Relaxed structures from a DFT study of the reaction H(g) + NH2* → NH* + H2(g) (abstraction by a radical) at a surface C atom on otherwise H-covered diamond(111)

They can include metastable forms and reference structures, such as a clean host or a free molecule. Learned potentials proposed many of the starting structures, and made any amorphous part.

A slab (C96H33N), relaxed in r2SCAN+rVV10 with the first 48 atoms held:
130
Lattice="10.0618 0 0 -5.0309 8.7138 0 0 0 22.5" pbc="T T F"
H 1.258 0.726 6
H 3.773 0.726 6
H 6.289 0.726 6
H 8.804 0.726 6
H 0 2.905 6
H 2.515 2.905 6
H 5.031 2.905 6
H 7.546 2.905 6
H -1.258 5.083 6
H 1.258 5.083 6
H 3.773 5.083 6
H 6.289 5.083 6
H -2.515 7.261 6
H 0 7.261 6
H 2.515 7.261 6
H 5.031 7.261 6
C 1.258 0.726 7.08
C 3.773 0.726 7.08
C 6.289 0.726 7.08
C 8.804 0.726 7.08
C 0 2.905 7.08
C 2.515 2.905 7.08
C 5.031 2.905 7.08
C 7.546 2.905 7.08
C -1.258 5.083 7.08
C 1.258 5.083 7.08
C 3.773 5.083 7.08
C 6.289 5.083 7.08
C -2.515 7.261 7.08
C 0 7.261 7.08
C 2.515 7.261 7.08
C 5.031 7.261 7.08
C 0 0 7.593
C 2.515 0 7.593
C 5.031 0 7.593
C 7.546 0 7.593
C -1.258 2.179 7.593
C 1.258 2.179 7.593
C 3.773 2.179 7.593
C 6.289 2.179 7.593
C -2.515 4.357 7.593
C 0 4.357 7.593
C 2.515 4.357 7.593
C 5.031 4.357 7.593
C -3.773 6.535 7.593
C -1.258 6.535 7.593
C 1.258 6.535 7.593
C 3.773 6.535 7.593
C 0 0 9.133
C 2.516 0.001 9.135
C 5.031 0 9.133
C 7.546 0 9.133
C -1.258 2.178 9.133
C 1.258 2.179 9.136
C 3.773 2.179 9.137
C 6.288 2.178 9.133
C -2.516 4.357 9.132
C 0.001 4.357 9.135
C 2.515 4.356 9.137
C 5.03 4.356 9.135
C -3.773 6.535 9.132
C -1.258 6.536 9.132
C 1.258 6.535 9.133
C 3.773 6.535 9.133
C 0 1.452 9.646
C 5.031 1.452 9.647
C 7.546 1.452 9.645
C -1.258 3.631 9.644
C 6.289 3.631 9.645
C -2.515 5.809 9.644
C 0 5.81 9.644
C 2.515 5.809 9.646
C 5.032 5.809 9.644
C -3.773 7.987 9.644
C -1.257 7.987 9.645
C 1.258 7.988 9.645
C 3.773 7.988 9.645
C 2.515 1.455 9.653
C 1.26 3.629 9.652
C 3.77 3.629 9.654
C 2.518 1.449 11.206
C -0.001 1.451 11.193
C 5.032 1.451 11.193
C 7.546 1.452 11.192
C -1.26 3.632 11.188
C 1.256 3.632 11.204
C 3.777 3.63 11.207
C 6.29 3.63 11.19
C -2.515 5.809 11.191
C -0.001 5.811 11.189
C 2.515 5.811 11.193
C 5.034 5.81 11.188
C -3.772 7.985 11.188
C -1.257 7.987 11.189
C 1.258 7.988 11.193
C 3.773 7.988 11.192
C 1.255 0.719 11.68
C 3.778 0.719 11.684
C 6.289 0.726 11.68
C 8.804 0.726 11.679
C -0.006 2.905 11.678
C 2.52 2.902 11.732
C 5.039 2.903 11.685
C 7.547 2.906 11.677
C -1.258 5.083 11.676
C 1.254 5.088 11.679
C 3.777 5.09 11.68
C 6.29 5.083 11.677
C -2.515 7.261 11.677
C -0.001 7.261 11.677
C 2.515 7.263 11.679
C 5.032 7.261 11.677
H 1.242 0.683 12.782
H 3.785 0.716 12.782
H 6.287 0.727 12.784
H 8.804 0.726 12.784
H -0.038 2.91 12.781
H 5.048 2.898 12.783
H 7.546 2.908 12.782
H -1.257 5.082 12.781
H 1.236 5.112 12.781
H 3.803 5.125 12.782
H 6.288 5.082 12.782
H -2.515 7.263 12.781
H -0.003 7.261 12.782
H 2.514 7.264 12.784
H 5.035 7.259 12.781
N 2.595 2.856 13.2
H 1.763 2.432 13.588
H 2.641 3.79 13.584

A slab (C96H34N, net moment 1 μB), relaxed in r2SCAN+rVV10 with the first 48 atoms held:
131
Lattice="10.0618 0 0 -5.0309 8.7138 0 0 0 22.5" pbc="T T F"
H 1.258 0.726 6
H 3.773 0.726 6
H 6.289 0.726 6
H 8.804 0.726 6
H 0 2.905 6
H 2.515 2.905 6
H 5.031 2.905 6
H 7.546 2.905 6
H -1.258 5.083 6
H 1.258 5.083 6
H 3.773 5.083 6
H 6.289 5.083 6
H -2.515 7.261 6
H 0 7.261 6
H 2.515 7.261 6
H 5.031 7.261 6
C 1.258 0.726 7.08
C 3.773 0.726 7.08
C 6.289 0.726 7.08
C 8.804 0.726 7.08
C 0 2.905 7.08
C 2.515 2.905 7.08
C 5.031 2.905 7.08
C 7.546 2.905 7.08
C -1.258 5.083 7.08
C 1.258 5.083 7.08
C 3.773 5.083 7.08
C 6.289 5.083 7.08
C -2.515 7.261 7.08
C 0 7.261 7.08
C 2.515 7.261 7.08
C 5.031 7.261 7.08
C 0 0 7.593
C 2.515 0 7.593
C 5.031 0 7.593
C 7.546 0 7.593
C -1.258 2.179 7.593
C 1.258 2.179 7.593
C 3.773 2.179 7.593
C 6.289 2.179 7.593
C -2.515 4.357 7.593
C 0 4.357 7.593
C 2.515 4.357 7.593
C 5.031 4.357 7.593
C -3.773 6.535 7.593
C -1.258 6.535 7.593
C 1.258 6.535 7.593
C 3.773 6.535 7.593
C 0 0 9.133
C 2.516 0.001 9.135
C 5.031 0 9.133
C 7.546 0 9.133
C -1.258 2.178 9.133
C 1.258 2.179 9.137
C 3.773 2.179 9.137
C 6.288 2.178 9.133
C -2.516 4.357 9.132
C 0 4.356 9.135
C 2.516 4.356 9.136
C 5.03 4.356 9.135
C -3.773 6.535 9.132
C -1.259 6.536 9.132
C 1.258 6.536 9.133
C 3.774 6.536 9.133
C 0 1.452 9.646
C 5.031 1.452 9.647
C 7.546 1.452 9.646
C -1.258 3.631 9.644
C 6.289 3.631 9.645
C -2.515 5.809 9.644
C -0.001 5.81 9.641
C 2.516 5.809 9.644
C 5.032 5.809 9.644
C -3.773 7.987 9.644
C -1.258 7.987 9.645
C 1.258 7.988 9.645
C 3.773 7.988 9.645
C 2.515 1.456 9.654
C 1.26 3.63 9.65
C 3.77 3.629 9.654
C 2.518 1.449 11.206
C -0.002 1.451 11.193
C 5.032 1.452 11.193
C 7.546 1.452 11.192
C -1.26 3.632 11.189
C 1.256 3.632 11.206
C 3.777 3.63 11.206
C 6.29 3.63 11.189
C -2.515 5.809 11.192
C -0.002 5.811 11.188
C 2.516 5.811 11.193
C 5.033 5.81 11.189
C -3.773 7.985 11.188
C -1.257 7.987 11.19
C 1.258 7.988 11.193
C 3.773 7.987 11.193
C 1.255 0.719 11.68
C 3.779 0.719 11.685
C 6.289 0.726 11.68
C 8.803 0.726 11.68
C -0.007 2.905 11.68
C 2.521 2.902 11.734
C 5.04 2.903 11.685
C 7.546 2.905 11.678
C -1.258 5.083 11.677
C 1.254 5.089 11.663
C 3.777 5.088 11.681
C 6.29 5.082 11.678
C -2.515 7.261 11.678
C 0 7.261 11.677
C 2.515 7.263 11.68
C 5.032 7.261 11.677
H 1.239 0.681 12.782
H 3.787 0.715 12.783
H 6.288 0.727 12.783
H 8.802 0.726 12.784
H -0.036 2.911 12.782
H 5.046 2.899 12.783
H 7.546 2.907 12.782
H -1.253 5.084 12.782
H 1.229 5.125 12.791
H 3.8 5.12 12.782
H 6.287 5.081 12.782
H -2.515 7.263 12.782
H -0.001 7.257 12.782
H 2.514 7.261 12.784
H 5.034 7.259 12.781
N 2.598 2.858 13.2
H 1.8 2.374 13.589
H 2.578 3.789 13.596
H 1.132 5.346 14.289

A slab (C96H32N, net moment 1 μB), relaxed in r2SCAN+rVV10 with the first 48 atoms held:
129
Lattice="10.0618 0 0 -5.0309 8.7138 0 0 0 22.5" pbc="T T F"
H 1.258 0.726 6
H 3.773 0.726 6
H 6.289 0.726 6
H 8.804 0.726 6
H 0 2.905 6
H 2.515 2.905 6
H 5.031 2.905 6
H 7.546 2.905 6
H -1.258 5.083 6
H 1.258 5.083 6
H 3.773 5.083 6
H 6.289 5.083 6
H -2.515 7.261 6
H 0 7.261 6
H 2.515 7.261 6
H 5.031 7.261 6
C 1.258 0.726 7.08
C 3.773 0.726 7.08
C 6.289 0.726 7.08
C 8.804 0.726 7.08
C 0 2.905 7.08
C 2.515 2.905 7.08
C 5.031 2.905 7.08
C 7.546 2.905 7.08
C -1.258 5.083 7.08
C 1.258 5.083 7.08
C 3.773 5.083 7.08
C 6.289 5.083 7.08
C -2.515 7.261 7.08
C 0 7.261 7.08
C 2.515 7.261 7.08
C 5.031 7.261 7.08
C 0 0 7.593
C 2.515 0 7.593
C 5.031 0 7.593
C 7.546 0 7.593
C -1.258 2.179 7.593
C 1.258 2.179 7.593
C 3.773 2.179 7.593
C 6.289 2.179 7.593
C -2.515 4.357 7.593
C 0 4.357 7.593
C 2.515 4.357 7.593
C 5.031 4.357 7.593
C -3.773 6.535 7.593
C -1.258 6.535 7.593
C 1.258 6.535 7.593
C 3.773 6.535 7.593
C 0 0 9.133
C 2.515 0 9.135
C 5.031 0 9.133
C 7.546 0 9.133
C -1.258 2.178 9.133
C 1.258 2.178 9.136
C 3.773 2.179 9.135
C 6.289 2.179 9.133
C -2.516 4.357 9.132
C 0 4.357 9.135
C 2.516 4.357 9.135
C 5.031 4.357 9.133
C -3.773 6.535 9.132
C -1.258 6.536 9.133
C 1.258 6.535 9.133
C 3.773 6.535 9.133
C -0.001 1.452 9.646
C 5.031 1.452 9.646
C 7.546 1.452 9.646
C -1.258 3.631 9.644
C 3.772 3.63 9.648
C 6.289 3.631 9.645
C -2.516 5.809 9.645
C 0 5.81 9.646
C 2.515 5.809 9.646
C 5.031 5.81 9.645
C -3.773 7.987 9.644
C -1.257 7.987 9.645
C 1.258 7.988 9.646
C 3.773 7.987 9.646
C 2.515 1.457 9.653
C 1.261 3.628 9.652
C 2.515 1.443 11.203
C -0.003 1.45 11.193
C 5.032 1.453 11.193
C 7.545 1.453 11.192
C -1.261 3.632 11.188
C 1.25 3.634 11.202
C 3.781 3.635 11.191
C 6.29 3.631 11.19
C -2.516 5.809 11.192
C 0 5.811 11.192
C 2.517 5.809 11.193
C 5.032 5.81 11.191
C -3.773 7.985 11.189
C -1.257 7.987 11.191
C 1.258 7.988 11.193
C 3.773 7.987 11.193
C 1.253 0.72 11.681
C 3.778 0.721 11.684
C 6.289 0.727 11.68
C 8.802 0.725 11.68
C -0.008 2.904 11.679
C 2.53 2.917 11.731
C 5.036 2.906 11.68
C 7.546 2.906 11.678
C -1.258 5.083 11.678
C 1.256 5.088 11.683
C 3.777 5.086 11.68
C 6.289 5.083 11.679
C -2.515 7.261 11.678
C 0 7.262 11.68
C 2.515 7.261 11.68
C 5.032 7.261 11.679
H 1.241 0.69 12.783
H 3.783 0.719 12.786
H 6.287 0.728 12.784
H 8.803 0.725 12.784
H -0.048 2.908 12.781
H 5.029 2.91 12.78
H 7.546 2.908 12.782
H -1.258 5.081 12.782
H 1.257 5.095 12.786
H 3.777 5.077 12.781
H 6.287 5.082 12.783
H -2.516 7.262 12.782
H -0.001 7.261 12.784
H 2.516 7.261 12.784
H 5.033 7.26 12.783
N 2.6 2.939 13.164
H 1.723 2.558 13.529
